DFT results

[r²SCAN] YZrPSe in R3m: reflectance at 450 nm = 27 %, reflectance at 550 nm = 31 %, reflectance at 633 nm = 44 %, reflectance at 650 nm = 46 %
[r²SCAN] La2NCl in R-3m: reflectance at 450 nm = 10 %, reflectance at 550 nm = 47 %, reflectance at 633 nm = 63 %, reflectance at 650 nm = 64 %
[r²SCAN] Ni4Zn3Si in P4/mmm: reflectance at 450 nm = 37 %, reflectance at 550 nm = 54 %, reflectance at 633 nm = 60 %, reflectance at 650 nm = 61 %
[r²SCAN] KHg in P-1: reflectance at 450 nm = 9 %, reflectance at 550 nm = 51 %, reflectance at 633 nm = 63 %, reflectance at 650 nm = 64 %